LDA run on HfTi2SiC4 [P3m1] finished: min. optical phonon freq. at Γ (imag. as negative) = 74.64 cm-1
HSE06 run on Nb3As [Pm-3n] finished: min. optical phonon freq. at Γ (imag. as negative) = 111.5 cm-1
rVV10 run on WNbS2Se2 [R3m] finished: min. optical phonon freq. at Γ (imag. as negative) = 23.35 cm-1
PBEsol run on Ba3Mn2O5 [Immm] (remark: not the ground state) finished: min. optical phonon freq. at Γ (imag. as negative) = 74.65 cm-1